When a single Co impurity atom in a borosilicate glass of composition four B to 15 Si (charge +1, mean over cells) is calculated with r2SCAN+rVV10 on r2SCAN geometries (remark: not checked against measurements; the glass is a bond-switching model), the barrier for 10 Å migration out of its deepest site is 0.77 eV.
We ran PBEsol on r2SCAN geometries on sodium interstitial in hydrogenated SiCN glass, 39 at.% hydrogen (charge 0, mean over cells) (remark: not checked against measurements; the glass is a bond-switching model; charge or spin leaves the guest in some cells) and found that its barrier for 10 Å migration out of its deepest site is 0.80 eV.
When an extra Al atom in hydrogenated amorphous silicon carbide (SiC:H) with 42% H (charge 0, mean over cells) is calculated with r2SCAN+rVV10 on r2SCAN geometries (remark: not checked against measurements; the glass is a bond-switching model), the barrier for 10 Å migration out of its deepest site is 2.90 eV.
We ran DD-PBE0 on r2SCAN geometries on strontium interstitial in hydrogenated SiCN glass, 39 at.% hydrogen (charge 0, mean over cells) (remark: not checked against measurements; the glass is a bond-switching model; a lower path may be missing) and found that its barrier for 10 Å migration out of its deepest site is 2.66 eV.
When interstitial Na in amorphous TiSi2O6 (charge +1, mean over cells) is calculated with r2SCAN+rVV10 on r2SCAN geometries (remark: not checked against measurements; a learned potential made the glass), the barrier for 10 Å migration out of its deepest site is 0.61 eV.
When an interstitial In in p-OSG (SiCOH), CH3/Si = 2/3 (charge +1, mean over cells) is calculated with PBEsol on r2SCAN geometries (remark: not checked against measurements; the glass is a bond-switching model), the barrier for 10 Å migration out of its deepest site is 0.41 eV.
When an extra Ga atom in organosilicate glass (SiCOH) with CH2 as a quarter of its bridges (charge +1, mean over cells) is calculated with DD-PBE0 on r2SCAN geometries (remark: not checked against measurements; the glass is a bond-switching model), the barrier for 10 Å migration out of its deepest site is 0.75 eV.
When an excess Co atom in a SiC:H dielectric with 42% H (charge 0, mean over cells) is calculated with DD-PBE0 on r2SCAN geometries (remark: not checked against measurements; the glass is a bond-switching model; a lower path may be missing), the barrier for 10 Å migration out of its deepest site is 2.06 eV.
When interstitial Li in organosilicate glass (SiCOH) with a CH3/Si ratio of 2/3 (charge +1, mean over cells) is calculated with DFT-r2SCAN (remark: not checked against measurements; the glass is a bond-switching model), the barrier for 10 Å migration out of its deepest site is 0.82 eV.
We ran DD-PBE0 on r2SCAN geometries on interstitial Cs in organosilicate glass (SiCOH) with a CH3/Si ratio of 2/3 (charge +1, mean over cells) (remark: not checked against measurements; the glass is a bond-switching model) and found that its barrier for 10 Å migration out of its deepest site is 0.87 eV.
We ran PBEsol on r2SCAN geometries on an extra Li atom in amorphous Na2Si2O5 (charge +1, mean over cells) (remark: not checked against measurements; a learned potential made the glass) and found that its barrier for 10 Å migration out of its deepest site is 1.22 eV.
When an additional copper atom in an amorphous Si-rich SiN:H matrix with 13 atomic percent hydrogen (charge +1, mean over cells) is calculated with r2SCAN+rVV10 on r2SCAN geometries (remark: not checked against measurements; the glass is a bond-switching model), the barrier for 10 Å migration out of its deepest site is 2.03 eV.
When an extra In atom in hydrogenated amorphous silicon carbide (SiC:H) with 42% H (charge 0, mean over cells) is calculated with DD-PBE0 on r2SCAN geometries (remark: not checked against measurements; the glass is a bond-switching model), the barrier for 10 Å migration out of its deepest site is 1.92 eV.
When low-density amorphous SiO2 with a single Li interstitial (charge +1, mean over cells) is calculated with r2SCAN+rVV10 on r2SCAN geometries (remark: not checked against measurements; the glass is a bond-switching model), the barrier for 10 Å migration out of its deepest site is 0.65 eV.
When a single Ru interstitial in amorphous SiOₓ, x = 1.5 (charge 0, mean over cells) is calculated with r2SCAN+rVV10 on r2SCAN geometries (remark: not checked against measurements; the glass is a bond-switching model; an electronic state is unsure; may be too low, as a lower state was found), the barrier for 10 Å migration out of its deepest site is 4.39 eV.
When an extra Ru atom in amorphous sp²-bonded BN (charge +1, mean over cells) is calculated with PBEsol on r2SCAN geometries (remark: not checked against measurements; the glass is a bond-switching model; a saddle is unconfirmed), the barrier for 10 Å migration out of its deepest site is 2.08 eV.
When interstitial Ag in amorphous SiO2 (charge 0, mean over cells) is calculated with r2SCAN+rVV10 on r2SCAN geometries (remark: not checked against measurements; a learned potential made the glass), the barrier for 10 Å migration out of its deepest site is 0.67 eV.
When interstitial Cu in amorphous La2Hf2O7 (charge 0, mean over cells) is calculated with DFT-r2SCAN (remark: not checked against measurements; a learned potential made the glass; charge or spin leaves the guest in some cells), the barrier for 10 Å migration out of its deepest site is 1.44 eV.
When an extra Mo atom in organosilicate glass (SiCOH) with two methyl groups to three Si (charge +1, mean over cells) is calculated with DFT-r2SCAN (remark: not checked against measurements; the glass is a bond-switching model; a lower path may be missing; a saddle is unconfirmed), the barrier for 10 Å migration out of its deepest site is 2.04 eV.
We ran DD-PBE0 on r2SCAN geometries on interstitial Zn in amorphous SiO2 (charge 0, mean over cells) (remark: not checked against measurements; a learned potential made the glass) and found that its barrier for 10 Å migration out of its deepest site is 1.23 eV.
We ran HSE06 on r2SCAN geometries on interstitial Co in amorphous HfSiO4 (charge 0, mean over cells) (remark: not checked against measurements; a learned potential made the glass; charge or spin leaves the guest in some cells; an electronic state is unsure) and found that its barrier for 10 Å migration out of its deepest site is 1.27 eV.
We ran DD-PBE0 on r2SCAN geometries on a single K impurity atom in a borosilicate glass of composition four B to 15 Si (charge +1, mean over cells) (remark: not checked against measurements; the glass is a bond-switching model; a lower path may be missing) and found that its barrier for 10 Å migration out of its deepest site is 0.88 eV.
We ran PBEsol on r2SCAN geometries on interstitial Cu in a-C:H (36 at.% H) (charge +1, mean over cells) (remark: not checked against measurements; the glass is a bond-switching model) and found that its barrier for 10 Å migration out of its deepest site is 2.16 eV.
We ran DD-PBE0 on r2SCAN geometries on interstitial Al in amorphous MgSiO3 (charge 0, mean over cells) (remark: not checked against measurements; a learned potential made the glass; charge or spin leaves the guest in some cells; an electronic state is unsure; may be too low, as a lower state was found) and found that its barrier for 10 Å migration out of its deepest site is 3.28 eV.